Calculated properties

crystal	case	method	remark	⁷¹Ga NMR quadrupolar coupling parameter C_Q [MHz]
a-InGaZnO₄ at a low density of 5.24 g/cm³	Ga atom (bonded to 4 O at 1.83 to 1.89 Å), sample 2, generated by quenching, no defect introduced	HSE06 on r2SCAN geometries	such values missed their lab check; a learned potential made the glass	11.9